orthorhombic La2Co2Sn intermetallic (Cmmm); DFT (r2SCAN); ρλ along the worst axis: 43.2 ×10⁻¹⁶ Ω m²
monoclinic Sr5RhAg intermetallic (P21/m); DFT (r2SCAN); ρλ along the worst axis: 65.4 ×10⁻¹⁶ Ω m²
monoclinic thallium manganese chromium sulfide (Tl3MnCr2S6) (C2/m); DFT (r2SCAN); ρλ along the worst axis: 70.9 ×10⁻¹⁶ Ω m²; spin polarization of the current: 98 %
orthorhombic magnesium manganese antimonide (MgMnSb) (Pnma); DFT (r2SCAN); ρλ along the worst axis: 67.9 ×10⁻¹⁶ Ω m²
hexagonal tricopper silicide (P63/mmc); DFT (r2SCAN); ρλ along the worst axis: 14.3 ×10⁻¹⁶ Ω m²
Pd5AuTe (P4/mmm); DFT (r2SCAN); ρλ along the worst axis: 15.4 ×10⁻¹⁶ Ω m²
Ti5AlSb3 (P63/mcm); DFT (r2SCAN); ρλ along the worst axis: 28.6 ×10⁻¹⁶ Ω m²
orthorhombic niobium iridium phosphide (NbIrP) (Pnma); DFT (r2SCAN); ρλ along the worst axis: 80.7 ×10⁻¹⁶ Ω m²
rhombohedral BaCaPd2 intermetallic (R-3m); DFT (r2SCAN); ρλ along the worst axis: 58.8 ×10⁻¹⁶ Ω m²
ZrNiAl (P-62m); DFT (r2SCAN); ρλ along the worst axis: 131 ×10⁻¹⁶ Ω m²
trigonal Ba6Rh2Pt intermetallic (P-31m); DFT (r2SCAN); ρλ along the worst axis: 50.9 ×10⁻¹⁶ Ω m²; spin polarization of the current: 0.0 %
orthorhombic ScAu5 intermetallic (Cmmm); DFT (r2SCAN); ρλ along the worst axis: 17.1 ×10⁻¹⁶ Ω m²
HfSi2 (P6222); DFT (r2SCAN); ρλ along the worst axis: 17.0 ×10⁻¹⁶ Ω m²
orthorhombic barium lanthanum selenide (Ba3LaSe4) (Cmmm); r2SCAN+rVV10; ρλ along the worst axis: 40.6 ×10⁻¹⁶ Ω m²
Ir3ZnIn2 (P4/mmm); DFT (r2SCAN); ρλ along the worst axis: 26.9 ×10⁻¹⁶ Ω m²
tetragonal Y5Ga3 intermetallic (P4/ncc); DFT (r2SCAN); ρλ along the worst axis: 47.0 ×10⁻¹⁶ Ω m²; spin polarization of the current: -9 %
ScZr2 (C2/m); DFT (r2SCAN); ρλ along the worst axis: 28.9 ×10⁻¹⁶ Ω m²
trigonal La2IrPd3In2 intermetallic (P3m1); DFT (r2SCAN); ρλ along the worst axis: 32.4 ×10⁻¹⁶ Ω m²
tetragonal LaTiPd6 intermetallic (P4/mmm); DFT (r2SCAN); ρλ along the worst axis: 29.2 ×10⁻¹⁶ Ω m²
monoclinic Pd8PtAl2 intermetallic (C2/m); DFT (r2SCAN); ρλ along the worst axis: 19.5 ×10⁻¹⁶ Ω m²
Rh3IrSn4 (Pm); DFT (r2SCAN); ρλ along the worst axis: 29.5 ×10⁻¹⁶ Ω m²
tetragonal In12GaSn3 intermetallic (P4/mmm); DFT (r2SCAN); ρλ along the worst axis: 10.9 ×10⁻¹⁶ Ω m²
orthorhombic Cu5Al intermetallic (Cmmm); DFT (r2SCAN); ρλ along the worst axis: 8.71 ×10⁻¹⁶ Ω m²
monoclinic VNiIr intermetallic (Cm); DFT (r2SCAN); ρλ along the worst axis: 19.9 ×10⁻¹⁶ Ω m²
Ta2RuPt (C2/m); DFT (r2SCAN); ρλ along the worst axis: 18.9 ×10⁻¹⁶ Ω m²
tetragonal Sr2IrSn8 intermetallic (P4/mmm); DFT (r2SCAN); ρλ along the worst axis: 47.8 ×10⁻¹⁶ Ω m²
tetragonal TaNbCrMn intermetallic (P4mm); DFT (r2SCAN); ρλ along the worst axis: 11.7 ×10⁻¹⁶ Ω m²; spin polarization of the current: -31 %
rhombohedral VWCrRh9 intermetallic (R3m); DFT (r2SCAN); ρλ along the worst axis: 17.5 ×10⁻¹⁶ Ω m²; spin polarization of the current: 0.0 %
orthorhombic strontium calcium copper germanide (SrCaCuGe3) (Fmmm); DFT (r2SCAN); ρλ along the worst axis: 118 ×10⁻¹⁶ Ω m²
tetragonal La5Mg2Al intermetallic (I4/mmm); DFT (r2SCAN); ρλ along the worst axis: 23.6 ×10⁻¹⁶ Ω m²
Sc3CoZn (Fmmm); DFT (r2SCAN); ρλ along the worst axis: 43.7 ×10⁻¹⁶ Ω m²
LaPt2Zn9 (I41/amd); DFT (r2SCAN); ρλ along the worst axis: 22.3 ×10⁻¹⁶ Ω m²